Computed values

Calculations on CH2C(O)CHC(CH)O(ads) → CH2C(O)CHC(C)O(ads) + H(ads) on the Ru(0001) surface with optB88-vdW//rev-vdW-DF2 (remark: the same calculation in rev-vdW-DF2 missed its lab check) yield an activation barrier from the adsorbed reactant of 0.50 eV.
With r²SCAN+rVV10//rev-vdW-DF2, we obtain for the reaction HCl* → Cl* + H* on Si-terminated tetragonal MoSi2(112) precovered with 4.8 Si per nm² (1.24 nm² cell) (remark: the same calculation in rev-vdW-DF2 missed its lab check on clean surfaces' barriers) an activation barrier from the adsorbed reactant of 0.17 eV, an energy of the transition state relative to the gas-phase reactant of -0.19 eV and an energy of the transition state less that on the clean surface, both relative to the gas of -0.14 eV.